{"formula": "β-Ga2O3", "sg": "C2/m, monoclinic", "case": "pair made of lithium at the gallium position and silicon at the gallium position (LiGa–SiGa), in its lowest form at each charge", "xc": "DD-r²SCAN", "remark": "not checked against measurements", "trap level E_t − E_v (+/0) [eV]": 1.95, "rate of change with pressure of E_T − E_V for the (+1/0) level [meV/GPa]": -3, "d(E_C − E_T)/dp, +1/0 level [meV/GPa]": 48}
{"formula": "clean (111) surface of iridium", "case": "band of the symmetric N-C stretch of CH3 bonded to N (4 modes per cell) at the reacting site after the step Ti(NMe2)4 → Ti(NMe2)3* + NMe2*, 1.0 nm² cell", "xc": "DFT (PBEsol)", "remark": "not checked against measurements; the product may have lower forms", "I_IR per cell (E ⊥ surface) [km/mol]": 41}